Computed values

Compound; Symmetry; Theory; Result
Ra2RbIO6; R-3, #148; r²SCAN; "effective hole mass parallel to the ab plane 3.8 m0; m*h,∥c 3.7 m0"
Mg2BaF7; Cmmm, #65; r²SCAN; "m*h,∥c 4.9 m0; mh* along a 5.6 m0; hole mass along the b-axis 13 m0"
alpha-V2Mg2O7; P21/c, #14; r²SCAN; "hole mass along the b-axis 5.2 m0; m*h,∥c 6.3 m0; hole effective mass perpendicular to the bc plane 9.3 m0"
TaIn2RbBr8; P2/m, #10; r2SCAN+rVV10; "m*h,∥c 0.24 m0; hole mass along the b-axis 0.58 m0; hole effective mass perpendicular to the bc plane 10 m0"
double perovskite CrFeBi2O6; -; r2SCAN+U; "effective hole mass parallel to the ab plane 1.9 m0; m*h,∥c 2.7 m0"
HfMnSrN3; P21/m, #11; r²SCAN; "hole mass along the b-axis 0.37 m0; hole effective mass along [101] 1.3 m0; hole effective mass at 7° from [10−1] 26 m0"
PuLaN2I; P21/m, #11; r²SCAN; "hole mass along the b-axis 20 m0; m* of holes at 3° from the c-axis 40 m0"
ZnCd2Hg2Te5; I-4m2, #119; r2SCAN+rVV10; "effective hole mass parallel to the ab plane 0.43 m0; m*h,∥c 0.68 m0"
Mn2PbCsCl8; P-3, #147; r2SCAN+U+rVV10; "effective hole mass parallel to the ab plane 6.2 m0; m*h,∥c 6.7 m0"
AlScLa2S6; P21/c, #14; r²SCAN; "m* of holes at 11° from the c-axis 0.41 m0; hole mass along the b-axis 1.1 m0; hole effective mass at 11° from the a* axis 1.7 m0"
Ba2PbAs2O6; R-3m; r²SCAN; "effective hole mass parallel to the ab plane 7.8 m0; m*h,∥c 0.91 m0"
Np2PbCs2Se6; C2/m, #12; r2SCAN+rVV10; "hole mass along the b-axis 4.2 m0; hole mass 3° off the a-axis 4.8 m0; valence-band hole effective mass at an angle of 3° to the reciprocal axis c* 39 m0"
InNi2BiO6; R3, #146; r2SCAN+U; "effective hole mass parallel to the ab plane 5.7 m0; m*h,∥c 3.9 m0"
YRbTe2; P63/mmc, #194; r2SCAN+rVV10; "effective hole mass parallel to the ab plane 0.43 m0; m*h,∥c 31 m0"
C12H14O4S; P21, #4; r2SCAN+rVV10; "hole mass along the b-axis 10 m0; m*h,∥c 46 m0"
MoRb3N3; Cmcm, #63; r²SCAN; "m*h,∥c 4.3 m0; hole mass along the b-axis 6.7 m0; mh* along a 12 m0"
Cu3Al2Se6O18; P21/c, #14; r²SCAN; "hole mass along the b-axis 26 m0; hole effective mass perpendicular to the bc plane 34 m0"
KLiSeO3·2H2O; P1, #1; r²SCAN; "mh* along a 1.8 m0; hole effective mass at 10° from [01−1] 27 m0"
Ba2Y2O5; C2/m; r²SCAN; "m* of holes at 4° from the c-axis 0.61 m0; hole mass along the b-axis 5.0 m0; hole effective mass at 4° from the a* axis 6.2 m0"
PaLiBr6; C2, #5; r2SCAN+rVV10; "hole mass along the b-axis 1.1 m0; hole effective mass at 10° from [101] 1.4 m0; hole effective mass at 10° from [10−1] 14 m0"
AlGdCO; R-3m, #166; r²SCAN; "effective hole mass parallel to the ab plane 0.36 m0; m*h,∥c 37 m0"
MgV4O8; Pm; r2SCAN+U; "mh* along a 2.3 m0; hole mass along the b-axis 3.1 m0; hole effective mass perpendicular to the ab plane 29 m0"
BiLuO3; C2/c, #15; r²SCAN; "hole effective mass at 14° from the a* axis 3.0 m0; m* of holes at 14° from the c-axis 6.5 m0; hole mass along the b-axis 9.7 m0"
ScBeRbSe3; P21/m, #11; r2SCAN+rVV10; "hole mass along the b-axis 0.25 m0; hole mass 7° off the a-axis 3.9 m0; valence-band hole effective mass at an angle of 7° to the reciprocal axis c* 19 m0"
MgSrAsH; P4/nmm, #129; r²SCAN; "effective hole mass parallel to the ab plane 2.0 m0; m*h,∥c 0.60 m0"
Mn3Li2GeO8; C2/m, #12; r2SCAN+U; "hole effective mass perpendicular to the bc plane 1.6 m0; hole mass along the b-axis 2.7 m0; m*h,∥c 4.5 m0"
C2H10N2Nd2O16S4; P-1, #2; r2SCAN+rVV10; "hole mass 16° off the a-axis 6.7 m0; valence-band hole effective mass at an angle of 16° to the reciprocal axis c* 23 m0; hole effective mass mh* at 7° from the b* axis 38 m0"
BaLi2As2; I4/mmm, #139; r²SCAN; "effective hole mass parallel to the ab plane 0.52 m0; m*h,∥c 0.40 m0"
RbInSnCl6; P312; r2SCAN+rVV10; "effective hole mass parallel to the ab plane 9.6 m0; m*h,∥c 9.9 m0"
RuAgH2Cl8; P-1, #2; r2SCAN+rVV10; "m*h,∥c 1.5 m0; hole effective mass at 2° from [110] 3.3 m0"
HfTl2I2Br4; C2/m, #12; r2SCAN+rVV10; "hole mass 15° off the a-axis 1.1 m0; valence-band hole effective mass at an angle of 15° to the reciprocal axis c* 1.4 m0; hole mass along the b-axis 3.7 m0"
CdTlRbO2; C2/m, #12; r2SCAN+rVV10; "hole effective mass at 27° from [101] 1.2 m0; hole mass along the b-axis 3.3 m0; hole effective mass at 19° from [10−1] 6.9 m0"